r2SCAN + a Boltzmann size-effect model predicts that Al₃Os₂ (I4/mmm) ((111) single crystal, in-plane transport perpendicular to [11̄0], fully diffuse surface scattering (p = 0)) (remark: not checked against measurements; its bulk resistivity comes from a calculation that missed its lab check) has a thin-film resistivity at 295 K and 5 nm thickness of 84.0 μΩ·cm, a thin-film resistivity at 295 K and 10 nm thickness of 62.6 μΩ·cm and a thin-film resistivity at 295 K and 20 nm thickness of 51.3 μΩ·cm. r2SCAN meta-GGA gives a defect pair of a Si atom occupying a Ga lattice site and Zn on the Ga site (SiGa–ZnGa) in ZnGaInO₄ (P2/m) (0 charge state, Ga and Zn arranged in ordered rows) a Bader atomic charge at a single Zn site (distance to defect centre: 2.8 Å) of 1.34 e, a Bader atomic charge at a single O site (distance to defect centre: 2.9 Å) of -1.29 e, a Bader atomic charge at a single Zn site (distance to defect centre: 2.9 Å) of 1.33 e, a Bader atomic charge at a single O site (distance to defect centre: 3.0 Å) of -1.29 e, a Bader atomic charge at a single O site (distance to defect centre: 3.2 Å) of -1.49 e and a Bader atomic charge at a single O site (distance to defect centre: 3.5 Å) of -1.29 e. DD-r2SCAN predicts that a Na interstitial defect (Naᵢ) in alpha-quartz SiO₂ (P3₂21) (most stable geometry for each charge state) (remark: not checked against measurements) has a relaxation volume (charge state +1, electron reservoir at the VBM) of 14.5 Å³, an Ω_rel for q = +1 with EF at the conduction-band minimum of 35.2 Å³, a dΔE_f/dε for (001) in-plane biaxial strain (positive in tension), q = +1, εF = 0 at the VBM of -83 meV/%, a strain derivative of the defect formation energy for uniaxial stress along [100] (tensile strain positive), charge state +1, EF at the VBM, minimum over defect orientations of -57 meV/% and a max. dE_f/dε over orientations (uniaxial stress ∥ [100], tensile ε > 0, q = +1, EF = E_VBM) of 7 meV/%. HSE06 hybrid DFT predicts that a defect pair of a C atom occupying an O lattice site and a C atom occupying an O lattice site (CO–CO) in monoclinic HfO₂ (charge -1, spin 1/2, on the O site with 4 Hf at a mean 2.20 Å and the O site with 3 Hf at a mean 2.08 Å, about C1 symmetry, nucleus: C with 1 C at 1.47 Å and 4 Hf at 2.12 to 2.35 Å, part of the defect, 1.47 Å from the atom with the most spin) has an isotropic HFCC for ¹³C of -1.90 MHz, a dipolar part of the ¹³C hyperfine interaction, (A∥ − A_iso)/2 of 17.3 MHz, a site spin magnetisation (Voronoi-cell integration) of 0.207 electrons, a l = 0 projected spin population in the atom's PAW sphere of 0.003 electrons and a p-orbital spin population in the atom's PAW sphere of 0.085 electrons. transition-state theory on optB88-vdW//r2SCAN+rVV10 gives bis(ethylcyclopentadienyl)ruthenium adsorbed on a full inhibitor layer of (dimethylamino)trimethylsilane (bound by SiMe3(NMe2) + H* → SiC3H9* + C2H7N; 3.4 per nm²), less one molecule per cell, on silicon (100)-(2×1) surface in which every dimer carries one OH group and one hydrogen atom (OH always on the same side of the row) (surface cell area 1.18 nm²) (remark: not checked against measurements; with estimated vibrations) an Ea(molecular desorption, 250 °C) in the Arrhenius rate law of 1.15 eV, a log10[k_des,mol (s⁻¹)] at 150 °C of 4.6, a log10[k_des,mol (s⁻¹)] at 250 °C of 7.2 and a log10[k_des,mol (s⁻¹)] at 350 °C of 9.0. transition-state theory on optB88-vdW//r2SCAN+rVV10 gives the reaction OH* + AcOH → OAc* + H2O (AcOH = acetic acid) on TiN(111) + 1 ML O (next-layer N sites) + 1/3 ML H (on O) (0.93 nm² supercell, gas pressure 10 Pa) (remark: r2SCAN+rVV10 missed its lab check on sticking probabilities; a lower path may exist; the saddle may be that of another motion) an Arrhenius activation energy of the surface reaction starting from the adsorbed state at 250 °C of 2.56 eV, a log k (base 10, k in s⁻¹) for the surface reaction from the adsorbed state at 250 °C of -12.5, a log10(k_rev/s⁻¹) at 250 °C of -10.1 and a lg of the reactive collision probability at the surface at 250 °C of -21.0. RPBE//r2SCAN+rVV10 predicts that the reaction AlBr2* + F* + HBr(g) → AlBr3* + HF(g) at a top Al atom (originally bonded to 5 F) on surface site with coordination number 5 on α-AlF₃(011̄2) (1.92 nm² supercell) (remark: not checked against measurements; a state may be metastable) has a reaction energy for uptake of the ligand of 0.71 eV. DFT-LDA gives perovskite-phase BaZrO₃ (biaxially strained (111) film, ε = 0%, space group C2/c) (remark: not checked against measurements; its symmetry isn't settled) a strain energy referenced to the fully relaxed, stress-free cell of 0.4 meV per formula unit and an in-plane stress (σxx + σyy)/2 (tensile positive) of 0.1 GPa. r2SCAN with semicore states gives an O atom (bonded to 2 In and 1 Ga at 1.88 to 2.28 Å) in amorphous oxide of In and Ga in the atomic ratio 3:1 (pristine structure from quench run 3) (remark: such values missed their lab check; a learned potential made the glass) a C_Q (e²qQ/h) of ¹⁷O of 3.85 MHz. RPBE on r2SCAN geometries gives Mo diffusing by the vacancy mechanism in TaC (Fm3̄m) (substituting for Ta, as a complex with a vacant Ta site) (remark: not checked against measurements; a lower path may be missing; activation energies built on it missed their lab check) an Em (3D) of 4.85 eV and a highest saddle-point energy for solute jumps, relative to the most stable solute–vacancy pair of 4.45 eV. PBE0-D3(BJ)//ωB97X-D3(BJ) gives gaseous Htfac (name: trifluoroacetylacetone (enol)) an ionization energy without geometry relaxation of 9.91 eV. HSE06 hybrid DFT predicts that a B interstitial defect (Bᵢ) in 3C-SiC (F4̄3m) (defect charge of +3) has an onsite force constant Φii of the boron atom along any direction of 12.5 eV/Å². r2SCAN with semicore states gives the 91 O atoms in amorphous mixed oxide of indium, gallium and zinc in the atomic proportions 2:1:2 (pristine structure from quench run 1) (remark: such values missed their lab check; a learned potential made the glass) an avg. ¹⁷O QCC magnitude (C_Q, all sites) of 3.15 MHz, an average absolute ¹⁷O NQCC (C_Q) across the 37 sites bonded to 3 metal cations of 4.41 MHz and an average absolute ¹⁷O NQCC (C_Q) across the 54 sites bonded to 4 metal cations of 2.29 MHz. transition-state theory on r2SCAN+rVV10 gives the reaction O-H* + Ru(EtCp)2 → O-Ru(EtCp)* + EtCpH (Ru(EtCp)2 = bis(ethylcyclopentadienyl)ruthenium) at a full inhibitor layer of aniline (bound by aniline + OH* → C6H6N* + H2O; 2.3 per nm²) on hydroxylated m-ZrO₂(1̄11) slab carrying 4.5 bridging OH per nm² (1.33 nm² supercell, gas pressure 10 Pa) (remark: not checked against measurements; from a constrained structure, not a true saddle; with estimated vibrations) an Arrhenius activation energy of the surface reaction starting from the adsorbed state at 250 °C of 1.98 eV, a log10 of the prefactor of the reaction from the adsorbed state in s⁻¹ at 250 °C of 12.5, a log k (base 10, k in s⁻¹) for the surface reaction from the adsorbed state at 250 °C of -6.6 and a lg of the reactive collision probability at the surface at 250 °C of -16.1. PBEsol on rescaled r2SCAN geometries gives a suspended (100)-oriented film, 0.61 nm in thickness, of ScAl₃ (Pm3̄m) (3-layer slab, Al-terminated on both sides) (remark: this method missed its lab check on elements' work functions) a work function of 4.51 eV. PBE0-D3(BJ)//ωB97X-D3(BJ) predicts that the gas-phase dissociative electron attachment e⁻ + BH2(OMe) → BH2⁻ + OCH3 (remark: not checked against measurements; a ground state's spin is unsure) has a thermochemical threshold Eth(0 K) of 5.39 eV. HSE06 hybrid DFT gives H interstitial near the amorphous HfO₂/amorphous InGa₃Zn₂O₈ interface (3.3 Å from interface 2 in a-InGa₃Zn₂O₈, bonded to 1 O for q = +1 and to 1 O for q = -1) (remark: one site in one model; one charge is only metastable; includes a wider rearrangement of the stack; the H stays a proton, with its electrons on the stack's own atoms; not converged with the cell's size; a charge may be bound only by the small cell; its depth differs with its charge; this method missed its lab check) an E(+1/0) − EV, with EV of amorphous InGa₃Zn₂O₈ of 4.38 eV, a depth of the (+1/0) defect level below the conduction band edge of amorphous InGa₃Zn₂O₈ of -1.52 eV, an E(+1/0) − EV, with EV of amorphous HfO₂ of 4.22 eV and a depth of the (+1/0) defect level below the conduction band edge of amorphous HfO₂ of 1.34 eV. r2SCAN+rVV10 predicts that a free-standing (0001) film of 6 cation layers cut from wurtzite (P63mc) GaN (2×2 cell, with 3 × (OH⁻ added on the positive face and H⁺ added on the negative face) per 35 Å² cell) (remark: not checked against measurements) has a projection of the mid-slab polar displacement onto its bulk direction, normalized by the bulk magnitude of 101 %, a magnitude of the cation off-centring relative to the anions, parallel to the surface, at the centre of the film of 0.000 Å and a mid-slab polar offset of cations from anions in the direction of the positive surface of 0.647 Å. RPBE predicts that interstitial oxygen at the 48.9° (1 4̄ 0)/(1̄0 2̄ 7) asymmetric Σ51 grain boundary in bcc Mo (MLFF-screened site, rank 3 out of 121 counting from the most stable, areal solute concentration 0.81 atoms/nm²) (remark: not checked against measurements; the solute changed the boundary's structure) has a segregation energy E_seg, referenced to the lowest-energy site in bulk Mo (negative means segregation is favorable) of -2.63 eV. ωB97M-V/SMD//B3LYP-D4 predicts that the aqueous cleavage of the Si-H bond of Si(SiH3)(NH2)(OH)-H (a cluster model of silicon with nitrogen) by HF (plus 3 explicit H2O, etchant conc. 1 M, proceeding associatively) (remark: this method missed its lab check) has an electronic energy of the reactant complex relative to the isolated reactants of -50.7 kJ mol⁻¹, an electronic energy of the first transition state relative to the separated reactants (Si-F forms and Si-O forms) of -24.4 kJ/mol, an electronic energy of the intermediate (IM, adduct) relative to the separated-reactant asymptote of -64.7 kJ mol⁻¹, an electronic energy of the second transition state relative to the separated reactants (Si-H breaks and 3 H transfers) of -0.1 kJ/mol and a ΔEel(separated reactants → product complex) of -171.0 kJ mol⁻¹. r2SCAN meta-GGA predicts that an O atom (bonded to 2 In and 2 Zn; 2.99 Å from the defect) at an O vacancy holding two H (charge +2; as one H on metal and a hydroxyl; the missing O was bonded to 2 In and 2 Zn; nearest metals Zn at 2.0 Å, In at 2.1 Å, In at 2.6 Å, Zn at 3.0 Å and Zn at 3.0 Å) in amorphous oxide of In and Zn in the atomic ratio 1:2 (remark: such values missed their lab check; a learned potential made the glass) has a C_Q (e²qQ/h) of ¹⁷O of -3.61 MHz and an asymmetry parameter η of the electric field gradient tensor of 0.88. ωB97X-D3(BJ) predicts that gaseous SbHBr (name: bromohydridoantimony) has a zero-point energy EZP of 0.180 eV. LAK + Boltzmann transport with a constant mean free path gives antiperovskite InSc₃C (Pm3̄m) (relaxed using the r2SCAN functional) (remark: the same calculation in r2SCAN missed its lab check; its Fermi surface is small, so slight doping could change this greatly) an ordinary low-field Hall coefficient RH at 295 K (negative for electrons) of -124 ×10⁻¹⁰ m³/C. LAK gives interstitial O in a stack of monoclinic HfO2(001) between TiN(111) electrodes (7.2 Å from the electrode's outer plane at interface 1, in the monoclinic HfO2, 6.3×10¹³ per cm²) (remark: one site in one model; the defect moves or rebonds away from this site; includes a wider rearrangement of the stack; only one void was searched; not checked against measurements) an E_f at the electrode's EF (O₂ molecule reference) of -4.80 eV.